Computed values

Crystal; Functional; Remark; Thermochemical threshold energy at 0 K [eV]
gas-phase dissociative electron attachment e⁻ + FeCpEt(CO)2 → FeEt(CO)2⁻ (rearranged) + Cp; r2SCAN-D4//ωB97X-D3(BJ); "not checked against measurements; the double hybrid and the other functionals disagree"; 2.09